Calculated properties

* GaSF (P3m1): rVV10 hole effective mass mh* harmonically averaged over directions 1.751 m_0
* Bi2S2Te (#160): GLLB-SC hole effective mass mh* harmonically averaged over directions 1.722 m_0
* Ta3NbSn2O12 (P1): r2SCAN+D3(BJ) hole effective mass mh* harmonically averaged over directions 1.094 m_0, mixing enthalpy with respect to C2/c Ta2SnO6 and C2/c Nb2SnO6 0.054 meV/atom
* Cu3Al2InSe6 (C2): rVV10 (remark: doubtful: the gap is so narrow that the bands may be inverted) hole effective mass mh* harmonically averaged over directions 0.260 m_0
* Pb7Ge5O16 (#6): DFT-r2SCAN (remark: doubtful) hole effective mass mh* harmonically averaged over directions 1.093 m_0
* Ca2Al3GaB4O14 (#146): DFT-r2SCAN (remark: doubtful) hole effective mass mh* harmonically averaged over directions 5.828 m_0
* In2SnO5 (#63): DFT-PBEsol hole effective mass mh* harmonically averaged over directions 1.130 m_0, G_Hill 50.51 GPa, E_Hill 136.3 GPa, isotropic Poisson ratio (VRH) 0.349, longitudinal wave speed cL in a polycrystal 5.896 km s⁻¹
* Cr2CuAgSbS6 (#5): DFT-PBEsol hole effective mass mh* harmonically averaged over directions 0.715 m_0, G_Hill 14.91 GPa, E_Hill 41.23 GPa, maximum phonon frequency at Γ (simulation cell) 415.9 cm⁻¹, largest single-site spin moment (m_max) 2.510 μ_B, mixing enthalpy with respect to C2/m Cr2Ag2SbS6 and C2/m Cr2Cu2SbS6 7.448 meV/atom
* Bi2Sb4O8BrCl (#139): SG4 hole effective mass mh* harmonically averaged over directions 0.692 m_0
* InSO3H (#2): DFT-HSE06 (remark: doubtful) hole effective mass mh* harmonically averaged over directions 1.765 m_0
* W2Se3Te (P2/m), sheet, 2 layers: r2SCAN+D3(BJ)-ATM hole effective mass mh* harmonically averaged over directions 1.067 m_0
* Ba2SrCaSe3S (P1): DFT-HSE06 hole effective mass mh* harmonically averaged over directions 0.484 m_0